First-principles data

Si4GeCSn2 (Pm) by HSE06 (remark: doubtful: it includes the strain energy of another functional's geometry) => energy of mixing from Si2GeSn and Si2CSn in the P2/m structure 72.22 meV/atom